r2SCAN+D4 predicts that As₄Te₃Se₃ (R3m, #160) has a shear modulus of 21 GPa and a Young modulus of 51 GPa.
r²SCAN gives Hägg carbide (Fe₅C₂) a magnetic moment of 1.62 μB/atom.
a fit to the RPA's screening (on r2SCAN's bands) gives Ga5P3Se3 (Cc) a screening parameter of 1.22 Å⁻¹.
r2SCAN+rVV10 gives HgPbSe (Cmme, #67) a magnetic moment of 0.00 μB/atom.
HSE06 predicts that In₂Te₂Se (Cc, #9) has a magnetic moment of 0.00 μB/atom.
Boltzmann equation in r2SCAN+rVV10 gives Sn₂CdBeSb₄ (I-42m, #121) a coherence fraction κC/(κP + κC) at 300 K from r2SCAN BTE calculations of 0.52 % and an average frequency-normalised phonon broadening at 300 K from r2SCAN including dispersion interactions of 0.9 %.
r²SCAN gives the (401) surface of Pd8Ge2Si (C2/m) a surface energy σ of 1.42 J/m2.
r²SCAN gives V2RuGe (Ama2) a volume per atom of 13.3 Å3/atom.
r2SCAN, from the optical spectrum gives Au₈Cu₂Li (C2/m, #12) an ωp,intra of 7.11 eV.
isotropic Eliashberg theory in PBEsol gives Nb₃Ba₂KO₉ (P-3m1, #164) an isotropic Migdal–Eliashberg critical temperature of 0.0 K.
r2SCAN+rVV10 predicts that In₅CuTe₈ (P-42m, #111) has a bulk modulus B of 31 GPa.
HSE06 predicts that GaKSb₄ (Pnma, #62) has a heat of formation of -0.30 eV per atom.
HSE06 predicts that ilmenite-type ZnGeO₃ has a calculated minimum vertical gap between the valence and conduction bands of 4.33 eV and a calculated Eg (with SOC) of 4.14 eV.
Boltzmann transport with scattering in proportion to the density of states (r2SCAN's bands fitted to HSE06's, with spin-orbit coupling) gives Th₂Se₅ (Pbcn, #60) (temperature: 600, bands: hse06, doping: 19) a thermopower at n = 10¹⁹ cm⁻³ and T = 600 K with a scattering rate proportional to the density of states of -412 uV/K and a Seebeck coefficient α at nh = 10¹⁹ cm⁻³ and T = 600 K with relaxation time τ ∝ 1/DOS of 485 uV/K.
r2SCAN+rVV10 predicts that DySCl (P2₁/c, #14) has a bulk modulus B of 59 GPa.
r²SCAN predicts that Hf₄SiC₂ (Cmcm, #63) has a shear modulus of 116 GPa and a Young modulus of 288 GPa.
r²SCAN predicts that the (100) surface of CaMgNi4 (F-43m) has a surface energy σ of 1.55 J/m2.
HSE06 predicts that BaCaMgP2 (P3m1) has a volume per atom of 28.0 Å3/atom.
r²SCAN gives MoNbS₄ (Pm, #6) a lowest principal plasma energy of 0.40 eV, a plasma frequency anisotropy ωp,mid/ωp,max along the principal axes of 0.72, a solar absorptivity of a planar surface of 66 %, a visible light transmittance of a film 10 nm thick of 43 %, a Q_LSP (−ε′/ε″) at 633 nm of 0.00 and a R at 633 nm of 33 %.
HSE06 gives CaGeO₃ (I4₁/a, #88) a calculated minimum vertical gap between the valence and conduction bands of 4.65 eV.
HSE06 predicts that ZnCu₂SiS₄ (Pc, #7) has a calculated minimum vertical gap between the valence and conduction bands of 3.06 eV. As measured, ZnCu2SiS4 (wurtz-stannite, Pmn21) has a smallest direct gap of 3.39 eV (single crystal, E perpendicular to c, extrapolated to 0 K, piezoreflectance).
r²SCAN predicts that SnIn₅Sb₃Te(232) (P1, #1) has a surface energy σ of 0.44 J/m2.
r2SCAN+rVV10 predicts that AgBa (Pnma, #62) has a magnetic moment of 0.00 μB/atom.
r²SCAN predicts that Al₃BaSi (I4mm, #107) has a heat of formation of -0.28 eV per atom.